Simulation summary

Cu2ZnBr4 (P-42m), under an applied pressure of 3 GPa / PBEsol+D3(BJ)-ATM / atomic volume: 21.6 Å^3/atom
KCdSbBr6 (P312) / DFT (PBEsol) / compression modulus: 12 GPa
SrCu3O4 (P4/mmm) / hybrid DFT (HSE06) / maximum atom-resolved spin moment: 0.758 μ_B
TiIrCoAl (F-43m), under an applied pressure of 16 GPa / hybrid DFT (HSE06) (remark: without LO-TO splitting) / highest optical phonon frequency at Γ: 364 1/cm